According to DFT (LDA), Ge2 Nb1 Si2 W1 [#12] (-0.8% (001) biaxial strain) has an average DOS within approximately ±0.2 eV of the Fermi level of 0.269 states/eV per atom, a strain energy of 2.395 meV atom⁻¹ and an average of the two in-plane principal stresses (tension taken as positive) of -3.320 GPa.
At the DFT (LDA) level, CrAu2 [I4/mmm] (+2.4% uniaxial strain along [001], other dimensions held) shows a net spin moment of 0.0 μB/atom.
According to MS1, As4 B1 Ga1 In2 [#121] has a volume per atom of 23 Å³/atom.
According to DFT (r2SCAN), InCrFBrCl [Pmm2] (no spin) has a length of lattice vector a of 3.858 Å, a cell parameter along the b axis of 5.145 Å, a c lattice constant of 10.27 Å, a density ρ of 4.907 g cm⁻³ and an average nearest-neighbor distance ⟨d_NN⟩ of 2.427 Å.
According to GLLB-SC, monoclinic Ba2BiTaO6 (-3% (010) biaxial strain) has an average electron effective mass of 0.62 mₑ.
According to r2SCAN+rVV10, TiSn2S4Se2 [C2/m] (remark: doubtful: the gap is so narrow that the bands may be inverted) has a reciprocal of the direction-averaged inverse hole effective mass of 0.585 mₑ.
According to DFT (r2SCAN), N6 Ti3 W1 [#36] (constrained to the Zr3WN6 lattice) has an average nearest-neighbor distance ⟨d_NN⟩ of 1.927 Å and an average distance from the Ti site to its 7 nearest neighbors of 2.306 Å.
According to hybrid DFT (HSE06), S2 Sc2 Te1 [#71] has a formation enthalpy of -1.9 eV/atom.
At the SOGGA level, Cd5 Hg1 Se4 Te2 [#156] (remark: without LO-TO splitting) shows a top zone-centre optical mode of 193 cm⁻¹.
At the MACE-MPA-0 (machine-learned potential) level, Li1 O6 Zr3 [#8] (remark: without LO-TO splitting) shows a top zone-centre optical mode of 483 cm⁻¹.
According to DFT-PBEsol, barium fluosilicate (BaSiF6) [#148] has an optical extinction coefficient at a wavelength of 193 nm of 0.000.
According to DFT-PBEsol, Ag2 Ca3 Ga1 [#123] has an average DOS within approximately ±0.2 eV of the Fermi level of 0.609 states/eV per atom.
At the hybrid DFT (HSE06) level, Y2TiMoCSi2 [Cm] (Cm order with 33% unlike pairs) (remark: doubtful: it includes the strain energy of another functional's geometry) shows a formation enthalpy of -0.7 eV/atom.
According to TPSS, SrZrO3 [Cmcm] (+5.4% shear strain between [100] and [001]) has a computed E_g^dir of 3.623 eV.
According to DFT (r2SCAN), PtNi4Al5 [P4/m] (-1% biaxial strain in the (001) plane) has an average DOS within approximately ±0.2 eV of the Fermi level of 0.394 states/eV per atom, a strain energy of 1.270 meV atom⁻¹ and an average of the two in-plane principal stresses (tension taken as positive) of -1.338 GPa.
At the DFT-PBEsol level, Ge2 Hf3 Si1 Ti3 [#189] shows an average DOS within approximately ±0.2 eV of the Fermi level of 0.499 states/eV per atom.